DFT results

PBEsol+DMFT predicts that PdAu2InSb (P3m1) has a maximum dynamically screened moment of a d shell in the paramagnetic state of 0.013 μ_B, a largest instantaneous d-shell magnetic moment of 0.677 μ_B and a quasiparticle mass enhancement factor m*/mb of 1.005.
PBEsol+DMFT predicts that NiZn8 (I4/mmm) has a maximum dynamically screened moment of a d shell in the paramagnetic state of 0.034 μ_B, a largest instantaneous d-shell magnetic moment of 0.875 μ_B and a quasiparticle mass enhancement factor m*/mb of 1.054.
PBEsol+DMFT predicts that MnIn (P4/mmm) has a maximum dynamically screened moment of a d shell in the paramagnetic state of 3.539 μ_B and a largest instantaneous d-shell magnetic moment of 3.677 μ_B.
PBEsol+DMFT gives ZrWCoSi2 (I-4m2) (+3% biaxial strain in (110), no Poisson relaxation) a maximum dynamically screened moment of a d shell in the paramagnetic state of 0.725 μ_B, a largest instantaneous d-shell magnetic moment of 1.561 μ_B and a quasiparticle mass enhancement factor m*/mb of 1.618.